compound	symmetry	case	theory	remark	result
Hg2AsF6	C2/m	at the r2SCAN equilibrium geometry, lattice constants ordered a < c < b	PBEsol + Boltzmann transport with a constant mean free path	the same calculation in r2SCAN missed its lab check; without dispersion, so weakly bound layers or chains may lie too far apart; so anisotropic that a polycrystal's value can lie far from the mean; numerically unsure, as it hardly conducts in one direction	single-band carrier concentration at 295 K from the absolute value of the mean RH 0.225 ×10²² cm⁻³
Ni2VAl	Fm-3m	cell and coordinates from the r²SCAN meta-GGA	HSE06 + Boltzmann transport with a constant mean free path	the same calculation in r2SCAN missed its lab check; the lattice has imaginary phonons at 295 K in one or more functionals	single-band carrier concentration at 295 K from the absolute value of the mean RH 2.24 ×10²² cm⁻³; μH(295 K) per nm of mean free path 2.40 cm²/Vs
tetragonal HfH2	-	cell and coordinates from the r²SCAN meta-GGA	HSE06 + Boltzmann transport with a constant mean free path	the same calculation in r2SCAN missed its lab check	single-band carrier concentration at 295 K from the absolute value of the mean RH 1.52 ×10²² cm⁻³; μH(295 K) per nm of mean free path 2.20 cm²/Vs
Y2Al3Si2	C2/m	r2SCAN structure, axes b < c < a	PBEsol + Boltzmann transport with a constant mean free path	the same calculation in r2SCAN missed its lab check	single-band carrier concentration at 295 K from the absolute value of the mean RH 1.27 ×10²² cm⁻³; μH(295 K) per nm of mean free path 2.50 cm²/Vs
PdBi	P63/mmc	cell and coordinates from the r²SCAN meta-GGA	r2SCAN + Boltzmann transport with a constant mean free path	this method missed its lab check	single-band carrier concentration at 295 K from the absolute value of the mean RH 4.58 ×10²² cm⁻³; μH(295 K) per nm of mean free path 1.30 cm²/Vs
YPd2Ga	Pnma	r²SCAN geometry, cell setting with c < b < a	LAK + Boltzmann transport with a constant mean free path	the same calculation in r2SCAN missed its lab check	single-band carrier concentration at 295 K from the absolute value of the mean RH 2.11 ×10²² cm⁻³; μH(295 K) per nm of mean free path 1.78 cm²/Vs
SrRh6As4	P-6m2	cell and coordinates from the r²SCAN meta-GGA	PBEsol + Boltzmann transport with a constant mean free path	the same calculation in r2SCAN missed its lab check	single-band carrier concentration at 295 K from the absolute value of the mean RH 6.04 ×10²² cm⁻³; μH(295 K) per nm of mean free path 0.545 cm²/Vs
CaRh2Ge2	I4/mmm	r2SCAN structure	HSE06 + Boltzmann transport with a constant mean free path	the same calculation in r2SCAN missed its lab check; the mean Hall coefficient's sign depends on the scattering that is assumed	single-band carrier concentration at 295 K from the absolute value of the mean RH 12.2 ×10²² cm⁻³; μH(295 K) per nm of mean free path 0.276 cm²/Vs
Mo2CoB2	Immm	relaxed using the r2SCAN functional, a the shortest axis and c the longest	r2SCAN+SOC + Boltzmann transport with a constant mean free path	the same calculation in r2SCAN missed its lab check	single-band carrier concentration at 295 K from the absolute value of the mean RH 8.42 ×10²² cm⁻³; μH(295 K) per nm of mean free path 0.696 cm²/Vs
MoP4	C2/c	at the r2SCAN equilibrium geometry, lattice constants ordered a < c < b	HSE06 + Boltzmann transport with a constant mean free path	the same calculation in r2SCAN missed its lab check; its Fermi surface is small, so slight doping could change this greatly; this method found a gap on its coarse mesh, which may be false	single-band carrier concentration at 295 K from the absolute value of the mean RH 0.00831 ×10²² cm⁻³; μH(295 K) per nm of mean free path 2.55 cm²/Vs
La2Ru3Ge5	Ibam	r2SCAN structure, axes c < a < b	r2SCAN + Boltzmann transport with a constant mean free path	this method missed its lab check; the bands' parts of the mean Hall coefficient nearly cancel, so unequal scattering could change even its sign; so anisotropic that a polycrystal's value can lie far from the mean	single-band carrier concentration at 295 K from the absolute value of the mean RH 0.313 ×10²² cm⁻³; μH(295 K) per nm of mean free path 2.61 cm²/Vs
γ-TiAl	-	cell and coordinates from the r²SCAN meta-GGA	LAK + Boltzmann transport with a constant mean free path	the same calculation in r2SCAN missed its lab check	single-band carrier concentration at 295 K from the absolute value of the mean RH 49.8 ×10²² cm⁻³; μH(295 K) per nm of mean free path 0.137 cm²/Vs
L21 MgNi2Sn	-	cell and coordinates from the r²SCAN meta-GGA	r2SCAN + Boltzmann transport with a constant mean free path	this method missed its lab check	single-band carrier concentration at 295 K from the absolute value of the mean RH 9.89 ×10²² cm⁻³; μH(295 K) per nm of mean free path 0.769 cm²/Vs
CaAuCd	Pnma	structure optimized with r2SCAN, axes chosen so that c > a > b	r2SCAN+SOC + Boltzmann transport with a constant mean free path	the same calculation in r2SCAN missed its lab check	single-band carrier concentration at 295 K from the absolute value of the mean RH 5.08 ×10²² cm⁻³; μH(295 K) per nm of mean free path 0.672 cm²/Vs
YNiAl3	Pnma	structure optimized with r2SCAN, axes chosen so that c > a > b	r2SCAN + Boltzmann transport with a constant mean free path	this method missed its lab check; so anisotropic that a polycrystal's value can lie far from the mean	single-band carrier concentration at 295 K from the absolute value of the mean RH 2.16 ×10²² cm⁻³; μH(295 K) per nm of mean free path 1.51 cm²/Vs
delta-ZrH2	-	cell and coordinates from the r²SCAN meta-GGA	r2SCAN + Boltzmann transport with a constant mean free path	this method missed its lab check; the lattice has imaginary phonons at 295 K in one or more functionals	single-band carrier concentration at 295 K from the absolute value of the mean RH 4.37 ×10²² cm⁻³; μH(295 K) per nm of mean free path 1.06 cm²/Vs
Hf5CuSb3	P63/mcm	cell and coordinates from the r²SCAN meta-GGA	r2SCAN + Boltzmann transport with a constant mean free path	this method missed its lab check; so anisotropic that a polycrystal's value can lie far from the mean	single-band carrier concentration at 295 K from the absolute value of the mean RH 1.31 ×10²² cm⁻³; μH(295 K) per nm of mean free path 2.14 cm²/Vs
Nb3Be2	P4/mbm	cell and coordinates from the r²SCAN meta-GGA	HSE06 + Boltzmann transport with a constant mean free path	the same calculation in r2SCAN missed its lab check	single-band carrier concentration at 295 K from the absolute value of the mean RH 2.94 ×10²² cm⁻³; μH(295 K) per nm of mean free path 2.15 cm²/Vs
ScNiSn	Pnma	structure optimized with r2SCAN, axes chosen so that c > a > b	LAK + Boltzmann transport with a constant mean free path	the same calculation in r2SCAN missed its lab check; so anisotropic that a polycrystal's value can lie far from the mean	single-band carrier concentration at 295 K from the absolute value of the mean RH 1.74 ×10²² cm⁻³; μH(295 K) per nm of mean free path 2.00 cm²/Vs
CrB-type ScSi	Cmcm	geometry optimized at the r²SCAN level, axis convention c < a < b	r2SCAN + Boltzmann transport with a constant mean free path	this method missed its lab check; so anisotropic that a polycrystal's value can lie far from the mean	single-band carrier concentration at 295 K from the absolute value of the mean RH 4.64 ×10²² cm⁻³; μH(295 K) per nm of mean free path 0.899 cm²/Vs
Sr3Hg2	P4/mbm	cell and coordinates from the r²SCAN meta-GGA	r2SCAN+SOC + Boltzmann transport with a constant mean free path	the same calculation in r2SCAN missed its lab check; a lower, magnetic state may exist; the mean Hall coefficient's sign depends on the scattering that is assumed	single-band carrier concentration at 295 K from the absolute value of the mean RH 3.77 ×10²² cm⁻³; μH(295 K) per nm of mean free path 0.499 cm²/Vs
La3Pd4Zn4	Immm	relaxed using the r2SCAN functional, a the shortest axis and c the longest	LAK + Boltzmann transport with a constant mean free path	the same calculation in r2SCAN missed its lab check	single-band carrier concentration at 295 K from the absolute value of the mean RH 3.34 ×10²² cm⁻³; μH(295 K) per nm of mean free path 1.04 cm²/Vs
SrNiGe2	Cmcm	geometry optimized at the r²SCAN level, axis convention c < a < b	HSE06 + Boltzmann transport with a constant mean free path	the same calculation in r2SCAN missed its lab check; so anisotropic that a polycrystal's value can lie far from the mean	single-band carrier concentration at 295 K from the absolute value of the mean RH 5.33 ×10²² cm⁻³; μH(295 K) per nm of mean free path 0.818 cm²/Vs
E-phase TiNiSi	-	structure optimized with r2SCAN, axes chosen so that c > a > b	LAK + Boltzmann transport with a constant mean free path	the same calculation in r2SCAN missed its lab check	single-band carrier concentration at 295 K from the absolute value of the mean RH 0.349 ×10²² cm⁻³; μH(295 K) per nm of mean free path 1.59 cm²/Vs